InGaZnO4 (R3m), -1.5% biaxial strain in the (0001) plane by r2SCAN -> ΔE vs. the undeformed cell 4.876 meV/atom, average in-plane stress (tensile positive) -4.657 GPa
AlGaInSb₃ (P3m1), +2% uniaxial deformation along [1-100], cell otherwise fixed by PET-MAD-S 1.6+D3(BJ) (machine-learned potential) -> ΔE vs. the undeformed cell 2.978 meV/atom, uniaxial stress (+ tensile, − compressive) 1.604 GPa
MoWTe₄ (P2₁/m), under biaxial strain of +2.4% in the (001) plane by rVV10 (remark: doubtful) -> ΔE vs. the undeformed cell 11.68 meV/atom
Ta6CN2 (P312), -1.2% uniaxial strain along [0001] by PET-OMAD-S (machine-learned potential) -> ΔE vs. the undeformed cell 1.727 meV/atom, uniaxial stress (+ tensile, − compressive) -3.637 GPa